Q: What does HISS give for V_O defect in the interface region of a-HfO2 on a-InGa3Zn2O8 (in the amorphous HfO2, 2.0 Å away from interface 1) (remark: one site in one model; one charge is only metastable; the same calculation in HSE06 missed its lab check)?
A: The thermodynamic charge-state transition energy (+1/0) measured from the valence band top of amorphous InGa3Zn2O8 is 4.80 eV.

Q: What does HISS give for V_O defect in the interface region of a-Al2O3 on a-InGa3Zn2O8 (mixed Al/Ga/In coordination (2/1/1), 0.4 Å inside a-Al2O3 from interface 2) (remark: one site in one model; one charge is only metastable; includes a wider rearrangement of the stack; not converged with the cell's size; a lower structure may be missing; the same calculation in HSE06 missed its lab check)?
A: The thermodynamic charge-state transition energy (+2/+1) measured from the valence band top of amorphous InGa3Zn2O8 is 5.54 eV.